Computed values

reaction Al(iPr-amd)(C2H5)2* → Al(C2H5)2* + iPr-amd* on Al/Cu-terminated η2-CuAl(001) (axes b < c < a), iPr-amd: N,N'-diisopropylacetamidinate by rev-vdW-DF2 → aluminum-nitrogen distance in the activated complex (bond being broken) 2.58 Å, rigid-slab imaginary frequency at the first-order saddle point, given as a positive number 58 cm-1, transition-state net Bader charge of the adsorbate -0.54 e, ZPE difference between transition state and initial state 0.01 eV
the reaction Al(N(CH3)2)Cl2* → AlCl2* + N(CH3)2* on Al-terminated NiAl(100) by rev-vdW-DF2 → aluminum-nitrogen distance in the activated complex (bond being broken) 3.21 Å, rigid-slab imaginary frequency at the first-order saddle point, given as a positive number 111 cm-1, transition-state net Bader charge of the adsorbate -1.60 e, ZPE difference between transition state and initial state -0.07 eV